Computed values

L21 Co₂HfSi by DFT-r2SCAN => site magnetic moment (max.) 1.18 Bohr magnetons, spontaneous magnetization 0.45 T, unsigned degree of spin polarisation at E_F 100 %, energy of the lowest non-ferromagnetic order relative to the ferromagnetic state 148 meV per magnetic atom
Cr3MoO6 (R3) by r²SCAN+U => site magnetic moment (max.) 2.47 Bohr magnetons, spontaneous magnetization 0.00 T, energy of the lowest non-ferromagnetic order relative to the ferromagnetic state -86 meV per magnetic atom
Cu₇Al₂O₁₀ (P1̄) by r²SCAN+U+rVV10 => site magnetic moment (max.) 0.66 Bohr magnetons, spontaneous magnetization 0.00 T, energy of the lowest non-ferromagnetic order relative to the ferromagnetic state -31 meV per magnetic atom
Zr₂FeAl₃ (P6₃/mmc) by DFT-r2SCAN => site magnetic moment (max.) 2.65 Bohr magnetons, spontaneous magnetization 0.00 T, unsigned degree of spin polarisation at E_F 0.00 %, energy of the lowest non-ferromagnetic order relative to the ferromagnetic state -115.3 meV per magnetic atom